Simulation summary

At the DFT (r2SCAN) level, Cu2TaNb3Sb6 (Fmm2) shows a calculated energy band gap of 0.00 eV. According to EV93, Sb on the Te site in a sheet of Ag$_{2}$TeI$_{6}$ (1 of 4 replaced) has an E$_{vac}$ − E$_{F}$ of 5.56 eV. At the PBEsol+SOC level, the (001) surface of intermetallic LaScIn (P4/nmm, tetragonal) (7.8 Å thick film) shows a surface energy γ of 0.61 J/m². According to r²SCAN+D3(BJ), the sodium hafnium vanadium fluoride NaHf$_{2}$VF$_{11}$ (C2/m, monoclinic) has a largest atomic spin magnetic moment of 2.426 Bohr magnetons. According to DFT (r2SCAN), Y substituting for Sr in SrAuIn2Ge (I4mm) (1 in 5) (remark: doubtful: it includes the strain energy of another functional's geometry) has a ΔE$_{sub}$ of 0.78 eV. At the WC level, a neutral Bi monovacancy in calcium bismuth antimonide Ca$_{4}$Bi$_{2}$Sb (I$\bar{4}$2d, tetragonal) (28-atom simulation cell, with respect to the elemental phases) (remark: doubtful: it includes the strain energy of another functional's geometry) shows a formation energy of 0.96 eV. At the DFT-PBEsol level, Rh on the Nb site in D022 niobium trialuminide (I4/mmm, tetragonal) (1 of 9 replaced) shows a DOS near E$_{F}$ (about ±0.4 eV) of 0.199 states/eV per atom. At the PET-OMAD-S (machine-learned potential) level, the (110) surface of B2 ScPt (Pm-3m) (13.8 Å film) shows a surface energy γ of 1.22 J/m².